| formula | space group | system | functional | remark | result | observed |
|---|---|---|---|---|---|---|
| NaCl-type mercury sulfide | - | - | r²SCAN | - | reflectivity at 589 nm 35.36 %; index of refraction n for 589 nm light 3.849; index of refraction n for 193 nm light 1.143; extinction coefficient κ (λ = 193 nm) 1.349 | HgS (cinnabar, P3121): refractive index = 2.854 (at 589 nm) |
| ordered VSe<sub>0.5</sub>S<sub>0.5</sub> | Pmc2<sub>1</sub> | - | MS-B86bl | - | reflectivity at 589 nm 48.88 %; index of refraction n for 589 nm light 3.319; extinction coefficient κ (λ = 589 nm) 2.705; index of refraction n for 193 nm light 2.002; extinction coefficient κ (λ = 193 nm) 2.316 | - |
| W4Ta7Mo5 | P-43m | - | MS-PBEl | - | reflectivity at 589 nm 54.27 %; index of refraction n for 589 nm light 3.174; extinction coefficient κ (λ = 589 nm) 3.216; extinction coefficient κ (λ = 193 nm) 3.495 | - |
| BaPb<sub>2</sub>BN<sub>3</sub> | P4/mmm | - | GGA-PBEsol | - | reflectivity at 589 nm 36.55 %; index of refraction n for 589 nm light 3.642; extinction coefficient κ (λ = 589 nm) 1.188; index of refraction n for 193 nm light 1.430; extinction coefficient κ (λ = 193 nm) 1.411 | - |
| spinel Rh<sub>2</sub>FeS<sub>4</sub> | - | - | r²SCAN | - | reflectivity at 589 nm 48.79 %; index of refraction n for 589 nm light 3.141; extinction coefficient κ (λ = 589 nm) 2.718; index of refraction n for 193 nm light 1.623; extinction coefficient κ (λ = 193 nm) 1.657 | - |
| In<sub>2</sub>Ir<sub>2</sub>Sr | Fmmm | - | GGA-PBEsol | - | reflectivity at 589 nm 55.19 %; index of refraction n for 589 nm light 2.694; extinction coefficient κ (λ = 589 nm) 3.226; index of refraction n for 193 nm light 1.508; extinction coefficient κ (λ = 193 nm) 1.784 | - |
| ordered SnSTe<sub>0.75</sub>Se<sub>0.25</sub> | Pm | - | r2SCAN+D3(BJ) | - | reflectivity at 589 nm 33.27 %; index of refraction n for 589 nm light 3.454; extinction coefficient κ (λ = 589 nm) 0.931; index of refraction n for 193 nm light 1.578; extinction coefficient κ (λ = 193 nm) 2.507 | - |
| AgAsSe | Pnma | - | mBJ | - | reflectivity at 589 nm 29.79 %; extinction coefficient κ (λ = 589 nm) 0.722; index of refraction n for 193 nm light 2.024; extinction coefficient κ (λ = 193 nm) 1.381 | - |
| MnP-type vanadium monosulfide | - | - | AM05 | - | reflectivity at 589 nm 54.70 %; index of refraction n for 589 nm light 3.278; extinction coefficient κ (λ = 589 nm) 3.263; index of refraction n for 193 nm light 2.343; extinction coefficient κ (λ = 193 nm) 2.213 | - |
| GaRhLi<sub>2</sub> | F-43m | - | SCAN+rVV10 | - | reflectivity at 589 nm 67.52 %; index of refraction n for 589 nm light 1.698; extinction coefficient κ (λ = 589 nm) 3.692; extinction coefficient κ (λ = 193 nm) 1.100 | - |
| CoBaSeSO<sub>8</sub> | Cm | - | r²SCAN | - | reflectivity at 589 nm 8.396 %; index of refraction n for 589 nm light 1.816; extinction coefficient κ (λ = 589 nm) 0.001; index of refraction n for 193 nm light 2.019; extinction coefficient κ (λ = 193 nm) 0.452 | - |
| ordered VSe<sub>0.25</sub>S<sub>0.75</sub> | Pm | - | GGA-PBEsol | - | reflectivity at 589 nm 54.57 %; index of refraction n for 589 nm light 3.255; index of refraction n for 193 nm light 2.311; extinction coefficient κ (λ = 193 nm) 2.245 | - |
| AgNaF<sub>2</sub> | P6<sub>3</sub>/mmc | Cd atom occupying a Na lattice site (Cd<sub>Na</sub>), 1 of 8 replaced | GGA-PBEsol | - | reflectivity at 589 nm 4.894 %; index of refraction n for 589 nm light 1.563; extinction coefficient κ (λ = 589 nm) 0.067; index of refraction n for 193 nm light 1.486; extinction coefficient κ (λ = 193 nm) 0.663 | - |
| TiHf<sub>3</sub>C<sub>3</sub>N | Amm2 | - | r²SCAN | - | reflectivity at 589 nm 32.74 %; index of refraction n for 589 nm light 2.991; extinction coefficient κ (λ = 589 nm) 1.363; index of refraction n for 193 nm light 2.162; extinction coefficient κ (λ = 193 nm) 1.887 | - |
| Sr4IrS6 | R-3c | - | GGA-PBEsol | - | reflectivity at 589 nm 26.90 %; index of refraction n for 589 nm light 3.110; extinction coefficient κ (λ = 589 nm) 0.356; index of refraction n for 193 nm light 2.050; extinction coefficient κ (λ = 193 nm) 1.650 | - |
| Sn<sub>3</sub>TaTeS<sub>5</sub>Se<sub>2</sub> | Pm | - | r2SCAN+rVV10 | - | reflectivity at 589 nm 25.13 %; index of refraction n for 589 nm light 2.828; extinction coefficient κ (λ = 589 nm) 0.676; index of refraction n for 193 nm light 2.123; extinction coefficient κ (λ = 193 nm) 2.193 | - |
| O1-NiO2 | P-3m1 | B substituting for O, 1 in 18 | HLE16 | - | reflectivity at 589 nm 48.78 %; index of refraction n for 589 nm light 3.691; extinction coefficient κ (λ = 589 nm) 2.611; index of refraction n for 193 nm light 0.700; extinction coefficient κ (λ = 193 nm) 1.618 | - |
| ZrNa<sub>2</sub>TeO<sub>6</sub> | R-3 | Ta atom occupying a Zr lattice site (Ta<sub>Zr</sub>), 1 of 4 replaced | GGA-PBEsol | - | reflectivity at 589 nm 11.37 %; index of refraction n for 589 nm light 2.017; extinction coefficient κ (λ = 589 nm) 0.027; index of refraction n for 193 nm light 1.618; extinction coefficient κ (λ = 193 nm) 1.014 | - |
| ordered Ag<sub>2</sub>Te<sub>0.5</sub>S<sub>2.5</sub> | I4/m | - | BEEF-vdW | - | reflectivity at 589 nm 36.33 %; index of refraction n for 589 nm light 3.118; extinction coefficient κ (λ = 589 nm) 1.622; index of refraction n for 193 nm light 1.247; extinction coefficient κ (λ = 193 nm) 1.600 | - |
| ordered Cu<sub>2</sub>ZnSi<sub>0.5</sub>Ge<sub>0.5</sub>S<sub>2</sub>Te<sub>2</sub> | Amm2 | - | GGA-PBEsol | - | reflectivity at 589 nm 31.11 %; index of refraction n for 589 nm light 3.341; extinction coefficient κ (λ = 589 nm) 0.746; index of refraction n for 193 nm light 1.865; extinction coefficient κ (λ = 193 nm) 2.211 | - |
| CaRuO3 | Cmcm | - | rMS-RPBEl | doubtful: the cells may be in different spin or electronic states, so their differences needn't come from the stated change | reflectivity at 589 nm 17.45 %; index of refraction n for 589 nm light 2.432; extinction coefficient κ (λ = 589 nm) 0.074 | - |
| ordered In<sub>0.5</sub>Al<sub>0.25</sub>Ga<sub>0.25</sub>Ag<sub>3</sub> | I4/mmm | - | r²SCAN | - | reflectivity at 589 nm 84.13 %; index of refraction n for 589 nm light 0.861; extinction coefficient κ (λ = 193 nm) 1.460 | - |
| SrPbH6 | R-3 | - | r2SCAN-L | - | reflectivity at 589 nm 29.40 %; index of refraction n for 589 nm light 3.229; extinction coefficient κ (λ = 589 nm) 0.641; index of refraction n for 193 nm light 1.855; extinction coefficient κ (λ = 193 nm) 1.638 | - |
| ScAgSn | P-6m2 | - | r²SCAN | - | reflectivity at 589 nm 52.26 %; index of refraction n for 589 nm light 3.505; extinction coefficient κ (λ = 589 nm) 3.012; index of refraction n for 193 nm light 1.062; extinction coefficient κ (λ = 193 nm) 2.240 | - |
| Al<sub>5</sub>Zn | P2/m | - | MS0 | - | reflectivity at 589 nm 89.91 %; index of refraction n for 589 nm light 1.462; extinction coefficient κ (λ = 589 nm) 7.202; index of refraction n for 193 nm light 0.106; extinction coefficient κ (λ = 193 nm) 2.271 | - |
| theta-CuAl<sub>2</sub> | - | - | GGA-PBEsol | - | reflectivity at 589 nm 73.37 %; index of refraction n for 589 nm light 3.184; extinction coefficient κ (λ = 589 nm) 5.506; index of refraction n for 193 nm light 0.529; extinction coefficient κ (λ = 193 nm) 2.125 | - |
| IrRuCa<sub>2</sub>O<sub>6</sub> | C2/m | - | GGA-PBEsol | doubtful | reflectivity at 589 nm 18.72 %; index of refraction n for 589 nm light 2.522; extinction coefficient κ (λ = 589 nm) 0.091; index of refraction n for 193 nm light 2.079 | - |
| wurtzite GaN | P63mc | Na substituting for Ga, 1 in 18 | GGA-PBEsol | - | reflectivity at 589 nm 14.30 %; index of refraction n for 589 nm light 2.184; extinction coefficient κ (λ = 589 nm) 0.236; index of refraction n for 193 nm light 2.713 | - |
| Ti<sub>3</sub>O<sub>4</sub> | Fmmm | - | GGA-PBEsol | - | reflectivity at 589 nm 79.99 %; index of refraction n for 589 nm light 0.673; index of refraction n for 193 nm light 2.538 | - |
| molybdenum digermanide | P6<sub>2</sub>22 | - | GGA-PBEsol | - | reflectivity at 589 nm 55.98 %; extinction coefficient κ (λ = 589 nm) 3.086; index of refraction n for 193 nm light 1.776; extinction coefficient κ (λ = 193 nm) 3.591 | - |
| Ir5Co | P2/m | - | GGA-PBEsol | - | reflectivity at 589 nm 76.08 %; index of refraction n for 589 nm light 2.961; extinction coefficient κ (λ = 589 nm) 5.817; index of refraction n for 193 nm light 0.905; extinction coefficient κ (λ = 193 nm) 1.992 | - |
| CoCrO4 | Cmcm | - | r²SCAN | doubtful | reflectivity at 589 nm 27.41 %; index of refraction n for 589 nm light 2.855; extinction coefficient κ (λ = 589 nm) 0.933; index of refraction n for 193 nm light 1.739; extinction coefficient κ (λ = 193 nm) 1.562 | - |